DFT results

rhombohedral AlBiO3 (R3c, rhombohedral) | r2SCAN | heat of formation -2.26 eV/atom